| compound | space group | theory | remark | mixing energy relative to CoTeBr and CrTeBr in the C2/m structure [meV/atom] |
|---|---|---|---|---|
| Cr3CoTe4Br4 | P1 | hybrid DFT (HSE06) | doubtful: it includes the strain energy of another functional's geometry | 0.865 |